Calculated properties

1. Mg2Ir2P [P4/mbm, tetragonal]: PET-OMat-S (machine-learned potential) volume 16.4 Å³ per atom
2. LaThN2I [P2_1/m, monoclinic]: optB88-vdW calculated band gap 2.09 eV
3. Bi2GaO4F [C2/m, monoclinic]: r2SCAN volume 13.1 Å³ per atom
4. RuPt3 [P4/mmm]: N12-SX calculated band gap 0.00 eV
5. PNO2F6 [C2/m, monoclinic]: r2SCAN+D3(BJ) formation energy -1.97 eV per atom
6. MgZnSSe [P63mc]: r2SCAN volume 22.8 Å³ per atom
7. Ba2AgO2F [R-3m, rhombohedral]: PBEsol shear modulus (Hill average) 12.86 GPa, Young's modulus (Hill average) 35.55 GPa, elastic constant C11 78.33 GPa, elastic constant C12 51.33 GPa, elastic constant C13 38.74 GPa
8. TiMo5RuAg [Pmm2]: PBEsol lowest optical phonon at the zone centre (negative if imaginary) 97.06 cm⁻¹
9. rock-salt zirconium carbide [Fm-3m, cubic]: HSE06 density of states within about 0.4 eV of the Fermi level 0.079 states/eV per atom
10. PB3O6 [C2, monoclinic]: PBEsol calculated band gap 4.61 eV
11. ScAl3N4 [Amm2]: PBEsol volume 11.8 Å³ per atom
12. Ca2LaTaO6 [R-3, rhombohedral], pressurized to 5 GPa: r2SCAN lowest optical phonon at the zone centre (negative if imaginary) 109.6 cm⁻¹, mean electronic relative permittivity 4.088, long-wavelength refractive index (mean over directions) 2.022, birefringence (extraordinary less ordinary index) -0.020
13. Zr3WSi2 [Fmm2]: HSE06 lowest optical phonon at the zone centre (negative if imaginary) 115.2 cm⁻¹
14. Sc2AlGaN4 [R3m]: r2SCAN+D3(BJ) formation energy -1.52 eV per atom
15. BaZrSe3 [Cmmm], on the lattice of BaZrS3: rev-vdW-DF2 density of states within about 0.2 eV of the Fermi level 0.052 states/eV per atom
16. Ca4As2BrI [R-3m, rhombohedral], lattice fixed to that of Sr4As2BrI: r2SCAN mean electronic relative permittivity 5.061, long-wavelength refractive index (mean over directions) 2.250, birefringence (extraordinary less ordinary index) -0.169